First-principles data

When a neutral Al vacancy in FeAl (P4/mmm) (Al-rich) is calculated with r²SCAN, the formation energy E_f is 2.55 eV.